Simulation summary

DFT (LDA) gives a Va(C)⁰ center (site 2 of 2) in monoclinic Hf₆ZrC₃N₄ in C2/m (42-atom supercell, elemental reference states) (remark: doubtful: it includes the strain energy of another functional's geometry) a defect formation energy of 1.62 eV.

DFT-PBEsol gives a Va(Sr)⁰ center in cubic Ba₂Sr₆Au in Fm3̄m (36-atom supercell, elemental reference states) a defect formation energy of 1.29 eV.

DFT (LDA) gives a Va(In)⁰ center (site 2 of 8) in monoclinic In₄P₂AsSb in Cm (32-atom supercell, elemental reference states) (remark: doubtful: it includes the strain energy of another functional's geometry) a defect formation energy of 3.20 eV.

DFT-r2SCAN predicts that a neutral In-on-Al antisite (site 2 of 3) in InAl5 in P4/mmm (54-atom cell, In-rich) has a defect formation energy of 0.84 eV.